First-principles data

Task: estimate the PBEsol result for a V(Si)-Se(Si) pair in 4H-SiC [P63mc] (in the lowest form on its migration path) (remark: a rival form or path lies close; not checked against measurements).
Answer: relaxation volume of the defect with charge -2, electron chemical potential at the VBM -0.1 Å^3 and relaxation volume for q = -2, E_F at the CBM -0.5 Å^3

Q: What does DD-r2SCAN give for a Si(Hf)-F(O) pair in m-HfO2 (in its lowest form at each charge) (remark: not checked against measurements)?
A: The relaxation volume of the defect with charge +1, electron chemical potential at the VBM is -3.0 Å^3, the relaxation volume for q = +1, E_F at the CBM is -1.8 Å^3, the formation energy shift per percent of tensile biaxial (001) strain, q = +1, at E_F = E_V is 203 meV/% and the dE_f/dε (uniaxial stress ∥ [100], tensile ε > 0, q = +1, E_F = E_VBM) is 68 meV/%.

Q: What does r2SCAN give for the point defect Si(i) in orthorhombic TiSi2 [Fddd] (Si-Si dumbbell on Si's site, lowest such form found, with a the shortest axis and c the longest)?
A: The point-defect relaxation volume from a 96-site supercell calculation is 17.8 Å^3 and the QTAIM charge of the Si interstitial atom is -0.82 e.

Task: estimate the HSE06 result for a F(i)-Li(Zn) pair in monoclinic InGaZnO4 [P2/m] (with its cations ordered, in its lowest form at each charge) (remark: the pair may not be bound; not checked against measurements).
Answer: relaxation volume of the defect with charge -2, electron chemical potential at the VBM 5.4 Å^3, relaxation volume for q = -2, E_F at the CBM -1.9 Å^3, formation energy shift per percent of tensile biaxial (001) strain, q = -2, at E_F = E_V -255 meV/% and dE_f/dε (uniaxial stress ∥ [100], tensile ε > 0, q = -2, E_F = E_VBM) -60 meV/%

Task: estimate the r2SCAN (VASP) result for Si-site Bi at the (111) ISF in cubic Si [Fd-3m] (charge 0, with its carrier, as in a heavily doped crystal).
Answer: V_rel (far from the fault) 13.3 Å^3

Task: estimate the PBEsol result for the point defect F(i) in Ge-I (in the lowest form on its migration path) (remark: the same calculation in r2SCAN missed its lab check).
Answer: relaxation volume of the defect with charge -1, electron chemical potential at the VBM 5.9 Å^3 and relaxation volume for q = -1, E_F at the CBM -1.2 Å^3

Task: estimate the RPBE result for the point defect He(i) in hcp Co (in the lowest form on its migration path) (remark: a rival form or path lies close; this method missed its lab check).
Answer: relaxation volume 8.1 Å^3

Q: What does HSE06 give for the point defect Cu(i) in alpha-Al2O3 (in its lowest form at each charge) (remark: not checked against measurements)?
A: The relaxation volume of the defect with charge +1, electron chemical potential at the VBM is 10.7 Å^3, the relaxation volume for q = +1, E_F at the CBM is 19.0 Å^3, the formation energy shift per percent of tensile biaxial (001) strain, q = +1, at E_F = E_V is -86 meV/% and the dE_f/dε (uniaxial stress ∥ [100], tensile ε > 0, q = +1, E_F = E_VBM) is -30 meV/%.

Q: What does r2SCAN give for interstitial N in Ta2Si [I4/mcm]?
A: The point-defect relaxation volume from a 192-site supercell calculation is 8.6 Å^3, the nearest defect atom–Ta distance is 1.97 Å and the net atomic charge of the N defect atom from Bader analysis is -1.62 e.

Q: What does r2SCAN give for the point defect H(i) in fluorite CaF2 (in the lowest form on its migration path) (remark: not checked against measurements)?
A: The relaxation volume of the defect with charge +1, electron chemical potential at the VBM is 6.5 Å^3 and the relaxation volume for q = +1, E_F at the CBM is 17.2 Å^3.

Q: What does r2SCAN give for Ge on Rh's site in Rh [Fm-3m]?
A: The point-defect relaxation volume from a 216-site supercell calculation is 0.3 Å^3, the nearest defect atom–Rh distance is 2.69 Å and the net atomic charge of the Ge defect atom from Bader analysis is 0.46 e.

Q: What does DD-r2SCAN give for the point defect N(C) in cubic diamond (C) (in its lowest form at each charge)?
A: The relaxation volume of the defect with charge -1, electron chemical potential at the VBM is 2.4 Å^3, the relaxation volume for q = -1, E_F at the CBM is 1.5 Å^3, the formation energy shift per percent of tensile biaxial (001) strain, q = -1, at E_F = E_V is -125 meV/%, the minimum ∂E_form/∂ε over orientations, uniaxial tension along [110] with lateral relaxation, charge state -1, Fermi level at E_v is -180 meV/% and the max ∂E_form/∂ε for [110] uniaxial stress, tension positive, maximum taken over orientations, charge state q = -1, ε_F = VBM is 56 meV/%.

Task: estimate the DD-r2SCAN result for the point defect Y(Hf) in hafnon (HfSiO4) (in its lowest form at each charge) (remark: not checked against measurements).
Answer: relaxation volume of the defect with charge -1, electron chemical potential at the VBM 9.0 Å^3, relaxation volume for q = -1, E_F at the CBM 5.1 Å^3, formation energy shift per percent of tensile biaxial (001) strain, q = -1, at E_F = E_V -189 meV/% and dE_f/dε (uniaxial stress ∥ [100], tensile ε > 0, q = -1, E_F = E_VBM) -90 meV/%

Task: estimate the PBEsol result for the point defect Re(Pt) in face-centered cubic Pt (remark: this method missed its lab check).
Answer: relaxation volume -0.9 Å^3, strain derivative of the formation energy under tensile biaxial strain in the (111) plane 13 meV/% and formation energy change per unit tensile strain under [100] uniaxial stress 3 meV/%

Task: estimate the PBEsol result for Ta on Ir's site in fcc Ir [Fm-3m] (remark: this method missed its lab check).
Answer: relaxation volume 2.7 Å^3, strain derivative of the formation energy under tensile biaxial strain in the (111) plane -99 meV/% and formation energy change per unit tensile strain under [100] uniaxial stress -29 meV/%

Q: What does HSE06 give for the point defect Cu(i) in alpha-quartz SiO2 [P3221] (in its lowest form at each charge) (remark: not checked against measurements)?
A: The relaxation volume of the defect with charge +1, electron chemical potential at the VBM is 9.9 Å^3, the relaxation volume for q = +1, E_F at the CBM is 26.7 Å^3, the formation energy shift per percent of tensile biaxial (001) strain, q = +1, at E_F = E_V is -45 meV/%, the minimum ∂E_form/∂ε over orientations, uniaxial tension along [100] with lateral relaxation, charge state +1, Fermi level at E_v is -29 meV/% and the max ∂E_form/∂ε for [100] uniaxial stress, tension positive, maximum taken over orientations, charge state q = +1, ε_F = VBM is -7 meV/%.

Task: estimate the DD-r2SCAN result for the point defect Ge(N) in hexagonal GaN (in its lowest form at each charge) (remark: not checked against measurements).
Answer: relaxation volume ΔV_rel of the 0 charge state 18.0 Å^3, rate of change of formation energy with (001) in-plane biaxial tensile strain at charge 0 -300 meV/%, strain derivative of the defect formation energy for uniaxial stress along [100] (tensile strain positive), charge state 0, minimum over defect orientations -146 meV/% and rate of change of the formation energy with uniaxial-stress tensile strain along [100], q = 0, highest value over orientations -78 meV/%

Task: estimate the PBEsol result for the point defect Sb(i) in β-Ga2O3 [C2/m] (in the lowest form on its migration path) (remark: a rival form or path lies close; not checked against measurements).
Answer: relaxation volume of the defect with charge +3, electron chemical potential at the VBM 20.4 Å^3 and relaxation volume for q = +3, E_F at the CBM 42.3 Å^3

Q: What does r2SCAN give for the point defect Ca(Si) in orthorhombic CaSi [Cmcm]?
A: The point-defect relaxation volume from a 192-site supercell calculation is 27.3 Å^3, the nearest defect atom–Si distance is 2.80 Å, the Δr(Ca), displacement of the defect atom from the site centre is 0.26 Å and the net atomic charge of the Ca defect atom from Bader analysis is 0.46 e.

Task: estimate the r2SCAN result for a V(Ni)-Ge(Ni) pair in B31 NiSi (in the lowest form on its migration path) (remark: a rival form or path lies close; not checked against measurements).
Answer: relaxation volume 3.3 Å^3

Q: What does HSE06 give for a V(Zr)-Nb(Zr) pair in monoclinic ZrO2 (in the lowest form on its migration path) (remark: a rival form or path lies close; not checked against measurements)?
A: The relaxation volume of the defect with charge -3, electron chemical potential at the VBM is 2.2 Å^3 and the relaxation volume for q = -3, E_F at the CBM is 3.9 Å^3.

Task: estimate the HSE06 result for the point defect F(i) in rhombohedral LaAlO3 [R-3c] (in the lowest form on its migration path) (remark: rough, as the host's stress is far from linear; a rival form or path lies close; depends on the cell's size; not checked against measurements).
Answer: relaxation volume of the defect with charge -1, electron chemical potential at the VBM 13.9 Å^3 and relaxation volume for q = -1, E_F at the CBM 15.4 Å^3

Q: What does HSE06 give for an O(N)-Mg(Si) pair in β-Si3N4 [P63/m] (in its lowest form at each charge) (remark: not checked against measurements)?
A: The relaxation volume of the defect with charge +1, electron chemical potential at the VBM is 8.5 Å^3 and the relaxation volume for q = +1, E_F at the CBM is 10.7 Å^3.

Q: What does r2SCAN give for the point defect Ti(Al) in wurtzite AlN (in its lowest form at each charge) (remark: not checked against measurements)?
A: The relaxation volume of the defect with charge +1, electron chemical potential at the VBM is 3.0 Å^3, the relaxation volume for q = +1, E_F at the CBM is 9.8 Å^3, the formation energy shift per percent of tensile biaxial (001) strain, q = +1, at E_F = E_V is 10 meV/% and the dE_f/dε (uniaxial stress ∥ [100], tensile ε > 0, q = +1, E_F = E_VBM) is 4 meV/%.

Task: estimate the PBEsol result for the point defect Cu(Sc) in L12 Al3Sc (remark: not checked against measurements).
Answer: relaxation volume -3.3 Å^3, biaxial strain coefficient of the defect formation energy ((001) plane, tensile positive), lowest value over all orientations 24 meV/%, (dE_f/dε_∥)_max over orientations, (001) biaxial strain, tension positive 42 meV/%, strain derivative of the defect formation energy for uniaxial stress along [100] (tensile strain positive), minimum over defect orientations 3 meV/% and strain derivative of the defect formation energy for uniaxial stress along [100] (tensile strain positive), maximum over defect orientations 17 meV/%

Q: What does HSE06 give for interstitial N in zinc-blende GaP [F-43m] (in the lowest form on its migration path) (remark: not checked against measurements)?
A: The relaxation volume ΔV_rel of the 0 charge state is 10.8 Å^3.

Q: What does HSE06 give for a vacancy of O in MgO [Fm-3m] (in its lowest form at each charge) (remark: not checked against measurements)?
A: The relaxation volume ΔV_rel of the 0 charge state is 2.2 Å^3, the rate of change of formation energy with (001) in-plane biaxial tensile strain at charge 0 is -31 meV/% and the slope of defect formation energy vs. axial tensile strain, uniaxial stress in the [110] direction, q = 0 is -15 meV/%.

Q: What does r2SCAN give for the point defect Lu(i) in orthorhombic LuSi [Cmcm] (in an open site, not as a dumbbell, lowest such form found)?
A: The point-defect relaxation volume from a 96-site supercell calculation is 24.9 Å^3 and the QTAIM charge of the Lu interstitial atom is 0.57 e.

Q: What does r2SCAN give for the point defect Y(Si) in zincblende SiGe (an ordered alloy, in its lowest form at each charge) (remark: not checked against measurements)?
A: The relaxation volume ΔV_rel of the 0 charge state is 17.6 Å^3, the rate of change of formation energy with (001) in-plane biaxial tensile strain at charge 0 is -121 meV/%, the strain derivative of the defect formation energy for uniaxial stress along [110] (tensile strain positive), charge state 0, minimum over defect orientations is -59 meV/% and the rate of change of the formation energy with uniaxial-stress tensile strain along [110], q = 0, highest value over orientations is -57 meV/%.

Task: estimate the HSE06 result for In on Sn's site in rutile SnO2 [P42/mnm] (in its lowest form at each charge) (remark: not checked against measurements).
Answer: relaxation volume ΔV_rel of the 0 charge state 5.7 Å^3

Q: What does r2SCAN give for Cd on Al's site in theta-CuAl2 [I4/mcm] (remark: not checked against measurements)?
A: The relaxation volume is 5.8 Å^3, the strain derivative of the formation energy under tensile biaxial strain in the (001) plane is -76 meV/% and the formation energy change per unit tensile strain under [100] uniaxial stress is -24 meV/%.

Q: What does HSE06 give for Au on Hf's site in HfZrO4 [Pc] (an ordered alloy, in its lowest form at each charge) (remark: not checked against measurements)?
A: The relaxation volume of the defect with charge +1, electron chemical potential at the VBM is 3.3 Å^3, the relaxation volume for q = +1, E_F at the CBM is 5.0 Å^3, the formation energy shift per percent of tensile biaxial (001) strain, q = +1, at E_F = E_V is -66 meV/% and the dE_f/dε (uniaxial stress ∥ [100], tensile ε > 0, q = +1, E_F = E_VBM) is -86 meV/%.